Simulation summary

crystal, space group, case, theory, remark, result
AgSnBi, F-43m, -, PBEsol, -, N(E) within ~0.4 eV of EF 0.381 states/eV per atom
TiCoSi, P-62m, "Nb substituting for Ti, 1 in 9", PBEsol, "doubtful: the average over energy may be far from the value at the Fermi level itself, and can even change the other way", N(E) within ~0.4 eV of EF 0.733 states/eV per atom
ZrPd6Bi, P4/mmm, "Pd_Bi^0 defect, simulation box of 32 atoms", PBEsol, -, N(E) within ~0.4 eV of EF 0.420 states/eV per atom
CaMg5La2, C2/m, -, r2SCAN+rVV10, -, N(E) within ~0.4 eV of EF 0.781 states/eV per atom
Ta3Nb2Se4, Cm, -, SCAN+rVV10, -, N(E) within ~0.4 eV of EF 0.489 states/eV per atom
Mg6CuGa2, P-62m, "neutral Ga-on-Mg antisite (13-fold site), 27-atom cell", optB86b-vdW, -, N(E) within ~0.4 eV of EF 0.385 states/eV per atom
Ni3Ge, P63/mmc, "neutral Ni-on-Ge antisite, 24-atom cell", PBEsol, -, N(E) within ~0.4 eV of EF 1.232 states/eV per atom; spin polarization P close to the Fermi level -8.47 %; max. atomic spin moment ms 0.420 Bohr magnetons
Hf2Ta2SSe7, P3m1, -, LDA, -, N(E) within ~0.4 eV of EF 0.379 states/eV per atom